First-principles data

orthorhombic ScLaSi4 in Pbam, orthorhombic was studied in r2SCAN, where its volume-normalised absorption cross-section of a small spherical particle in water over 400–700 nm equals 16 μm²/μm³ and its volume-normalised absorption cross-section of a small spherical particle in water over 700–1350 nm equals 4.2 μm²/μm³.